Task: estimate the HISS result for Cu at the La position (CuLa) in hexagonal La2O3 (total magnetic moment 1 μB for q = +1 and 0 μB for q = 0) (remark: it has rearranged away from the named sites; the same atoms are lower as another defect; the host itself traps this carrier about as well; this method missed its lab check).
Answer: E(+/0) - E_VBM 1.23 eV and E_CBM - E(+/0) 4.66 eV

Q: What does r2SCAN+rVV10 give for the reaction Zr(OCH3)3* + F* + Si(CH3)3(OCH3)(g) → Zr(OCH3)4* + SiF(CH3)3(g) at a top Zr atom (originally bonded to 6 F) on β-ZrF4 (-111) surface (1.80 nm² surface cell) (remark: not checked against measurements; a state may be metastable)?
A: The energy of reaction for ligand uptake is -0.11 eV.

Q: What does HSE06 hybrid DFT give for missing O atom near the interface of amorphous ZrO2 with amorphous Al2O3 (at a depth of 0.1 Å in amorphous Al2O3 from interface 1, with 2 Al and 1 Zr nearest neighbors) (remark: one site in one model; includes a wider rearrangement of the stack; not converged with the cell's size; a lower structure may be missing; this method missed its lab check)?
A: The +2/0 CTL referenced to the VBM of amorphous ZrO2 is 4.10 eV, the trap depth below the conduction band of amorphous ZrO2, +2/0 transition is 0.96 eV, the +2/0 CTL referenced to the VBM of amorphous Al2O3 is 4.15 eV and the trap depth below the conduction band of amorphous Al2O3, +2/0 transition is 1.29 eV.

Task: estimate the GGA-PBEsol result for diffusion of the pair of substitutional Cu and a vacancy on Ti sites along the Σ11 (113)[1-10] symmetric tilt grain boundary in rock-salt TiN (remark: not checked against measurements).
Answer: E_segr vs the same defect in bulk TiN (<0 = bound) -2.17 eV

Q: What does r2SCAN on r2SCAN+rVV10 geometries give for a surface Ge atom (bonded to 3 Ge, and to Al of the adsorbate; 0.1 Å above the adsorbate-free surface's top heavy atom) beside the adsorbed product of the step Ge-H* + AlMe2(OiPr) → Ge-AlMe(OiPr)* + CH4 on Ge(100)-(2×1), with one H on each dimer atom (coverage 0.78 per nm²) (remark: the product may have lower forms)?
A: The Bader charge on Ge in the ground state is -0.56 e and the Bader charge on Ge in the core-hole state, including the charge of the hole is -0.78 e.

Q: What does r2SCAN on r2SCAN+rVV10 geometries give for hexagonal 2H-MoS2 (P63/mmc) with Mo sites 2% occupied by Re (3.7×10²⁰ dopants/cm³) (periodically doped bulk layered solid, neutral dopants, cell held at the pristine r2SCAN+rVV10 size and shape, no spin-orbit interaction) (remark: not checked against measurements)?
A: The M_rms·V_cell for dopant scattering of electrons (q = 0.79 Å⁻¹, states 0.01 eV from Ec) is 27 eV Å³.

Q: What does optB88-vdW//rev-vdW-DF2 give for the reaction Cu(hfac)(vtms)* → Cu(vtms)* + hfac* on Al-terminated θ-CuAl2(001) precovered with 13.7 H per nm² (1.83 nm² cell, hfac: hexafluoroacetylacetonate, vtms: vinyltrimethylsilane, SiC5H12) (remark: the same calculation in rev-vdW-DF2 missed its lab check on clean surfaces' barriers; the surface itself rearranges; the layer rearranges into a higher form than its reference, and a lower one may exist; it may split as it lands; may include a further rebuilding of the surface)?
A: The energy barrier for the surface reaction from the adsorbed initial state is 0.02 eV.

Q: What does dielectric-dependent r2SCAN hybrid on r2SCAN geometries give for N_i at a perfect screw dislocation on the basal plane of GaN (No. 186) (Burgers vector 1/3⟨11-20⟩, line along ⟨11-20⟩, core structure: shuffle set, in the middle of a six-membered ring, one defect per 12.7 Å of line) (remark: the same calculation in r2SCAN missed its lab check in Si)?
A: The defect–dislocation interaction energy at EF = Eg/2 above the VBM, attraction counted as positive, charge 0 at the core and +1 in bulk is 2.57 eV.

Task: estimate the rev-vdW-DF2 result for HCOOH* → HCOO* + H* on Mo(110) already carrying 1.8 × 10¹⁴ CH2CHCHCH2/cm² (surface cell area 1.12 nm²) (remark: the layer has a lower arrangement that the search missed).
Answer: stretched O-H bond length in the TS geometry (bond breaking) 1.24 Å, absolute value of the transition-state imaginary frequency, frozen slab 1279 cm^-1, total net Bader charge of the adsorbed species in the TS geometry -1.19 e and zero-point vibrational energy correction to the forward reaction barrier -0.17 eV

Q: What does PBEsol on rescaled r2SCAN geometries give for the substitutional-interstitial Ta-C pair (Ta on the Ru site) in Ru (No. 194) (supercell with 96 lattice sites) (remark: not checked against measurements; only an order of magnitude, with no vibrational entropy)?
A: The log₁₀ Keq for the pairing reaction X + Y ⇌ XY at 100 °C (dilute limit, concentrations normalized per host atom) is 3.9 and the log₁₀ Keq for the pairing reaction X + Y ⇌ XY at 400 °C (dilute limit, concentrations normalized per host atom) is 2.5.

Task: estimate the GGA-PBEsol result for the band of the bend of NH bonded to two Si (mixed with the rock of CH3 bonded to N; antisymmetric Si-N stretch of NH bonded to two Si; one mode per cell) at the reacting site after the step N-H* + Hf(NMe2)4 → N-Hf(NMe2)3* + HNMe2 on amorphous Si3N4 with 4.3 NH2/nm² and 4.3 NH/nm² (cell area 1.2 nm²) (remark: such values missed their lab check in r2SCAN+rVV10; one small patch, and a learned potential made the glass; the product may have lower forms).
Answer: band position (harmonic approximation) 1048 cm^-1

Q: What does LC-ωPBE-D3(BJ)/SMD//B3LYP-D4 give for the wet-chemical oxidation of the Si-C bond in a SiOCH low-k dielectric (Si(OH)2F-CH3 cluster) by aqueous H2O2 (1 M etchant, +3 explicit H2O, multi-step oxidation) (remark: this method missed its lab check)?
A: The ΔG‡(25 °C, largest rise from reactants or any earlier minimum) is 182.9 kJ mol⁻¹ and the base-10 logarithm of the per-bond Eyring rate in s⁻¹ at 25 °C and an etchant concentration of 1 mol L⁻¹ is -19.2.